Calculated properties

* Ag3AsSe3 (space group #161): DFT-LDA theoretical band gap 0.71 eV
* Pb4GeS2Se3 (space group #166): HSE12s+SOC (remark: doubtful: the gap is so narrow that the bands may be crossed or inverted) theoretical band gap 0.14 eV
* C14H4S12 (space group #2), +2% uniaxial strain parallel to [010]: HSE06+D3 theoretical band gap 2.14 eV
* ordered W0.5Mo0.5S1.5Se0.5, free-standing 2D crystal, uniaxial strain εyy = -1%, y in-plane and ⊥ shortest lattice vector: GW (G₀W₀@r2SCAN) theoretical band gap 2.66 eV